Computed values

DFT-r2SCAN predicts that gold volume diffusion in crystalline fcc rhodium (remark: this method missed its lab check) has an activation energy of diffusion, Ea, with any defect formation energy included of 3.44 eV.
DFT-PBEsol predicts that Si diffusion along the Σ5(210)[001] symmetric tilt GB in bcc Mo (remark: the same calculation in r2SCAN missed its lab check; may depend on the cell's width) has a Q ∥ [1-20] (incl. any defect formation) of 3.81 eV, an activation energy difference relative to bulk diffusion, along the easiest direction of -1.28 eV and an activation energy of the triple product sδD_gb minus that of bulk diffusion (easiest direction) of -2.55 eV.
DFT-r2SCAN gives indium volume diffusion in crystalline fcc iridium (remark: this method missed its lab check) an activation energy of diffusion, Ea, with any defect formation energy included of 3.94 eV.
DFT-r2SCAN gives Hf transport along the (11-22)/[1-100] symmetric tilt grain boundary in hexagonal close-packed Ru (remark: this method missed its lab check) a Q ∥ [1-100] (incl. any defect formation) of 4.23 eV, a Q ∥ [11-2-3] (incl. any defect formation) of 3.70 eV, an activation energy difference relative to bulk diffusion, along the easiest direction of -1.16 eV and an activation energy of the triple product sδD_gb minus that of bulk diffusion (easiest direction) of -1.70 eV.